compound, symmetry, system, functional, work function [eV]
CaCu4P3, #123, "(102)-oriented surface, terminated by Cu over P", DFT (r2SCAN), 4.4
Sc3MgRu2, #123, "(100)-oriented surface, terminated by 3 Sc over MgRu2", DFT (r2SCAN), 2.9
HfZr2Si2, #127, "(110)-oriented surface, terminated by a half layer of Hf over Zr", DFT (r2SCAN), 3.4
CsCl-type YMg, -, "(100)-oriented surface, terminated by Y over Mg", DFT (r2SCAN), 2.9
InGeTe2, #166, "(10-11)-oriented surface, terminated by Te over Ge", r2SCAN+rVV10, 4.9
W2B, #140, "(110)-oriented surface, terminated by a half layer of W over 2 B", DFT (r2SCAN), 4.1
LiSr2Si3, #70, "(010)-oriented surface, terminated by Li (out of LiSi2) over Si, 2 Si (out of LiSi2), 4 Sr, LiSi2, Si, Si, LiSi2 and 4 Sr", DFT (r2SCAN), 3.5
AuTe2F, #8, "(100)-oriented surface, terminated by F over Te", r2SCAN+rVV10, 6.6
Y7Rh3, #186, "(0001)-oriented surface, terminated by 3 Y over 3 Y and 3 Rh", DFT (r2SCAN), 2.7
RhAsS, #29, "(001)-oriented surface, terminated by As over Rh", DFT (r2SCAN), 5.1
LiEu2IrO6, P21/c, "(010) surface, ending in O over O", DFT (r2SCAN), 5.2
TiNbFe4, #216, "(111)-oriented surface, terminated by Fe over Nb", DFT (r2SCAN), 3.9
Mn8N, #139, "(110)-oriented surface, terminated by Mn4N over Mn", DFT (r2SCAN), 4.0
NaPb3, Pm-3m, "(100) surface, ending in NaPb over 2 Pb", DFT (r2SCAN), 3.1
CaYPt4Si4, P4mm, "(100) surface, ending in CaPt2Si2 over YPt2Si2", DFT (r2SCAN), 4.1
WFe2, #194, "(0001)-oriented surface, terminated by 3 Fe over W", DFT (r2SCAN), 4.6
DyFe4Al8, #139, "(110)-oriented surface, terminated by 2 Al over 2 Al and DyFe2", DFT (r2SCAN), 4.5
Cu2ZnSnTe3Se, Cm, "(010) surface, ending in ZnSnTeSe over CuTe", r2SCAN+rVV10, 5.2
Ti8Al4CO3, #164, "(0001)-oriented surface, terminated by Al over Ti, O, Ti, Al, Ti, O, Ti, Al and Ti", DFT (r2SCAN), 4.3
La3MgO, #221, "(100)-oriented surface, terminated by La2O over LaMg", r2SCAN+rVV10, 2.7
Ag2Ga, #189, "(10-10)-oriented surface, terminated by Ag over Ga, Ag and Ag2Ga", DFT (r2SCAN), 4.5
Sc5TiZn6, #65, "(010)-oriented surface, terminated by Sc2Zn2 over ScTiZn2", DFT (r2SCAN), 3.8
Sc2NiAl8, P4/mmm, "(001) surface, ending in 2 Al over Ni", DFT (r2SCAN), 3.7
TbV4Fe8, I4/mmm, "(100) surface, ending in half a plane of V over TbV2Fe2", DFT (r2SCAN), 4.0